## clean W(110), reaction [C2H3O2]* + WF6 → F* + [C2H3O2]WF5* at a full inhibitor layer of acetic acid (bound by AcOH → C2H3O2* + ½ H2; 7.4 per nm²), less one molecule per cell,, 1.48 nm² cell
r2SCAN+rVV10 results
remark: an unconfirmed saddle
TS W···O distance, shorter reacting contact: 2.03 Å
TS W···O distance, longer reacting contact: 4.24 Å
TS W···F distance, shorter reacting contact: 2.03 Å
TS W···F distance, longer reacting contact: 2.49 Å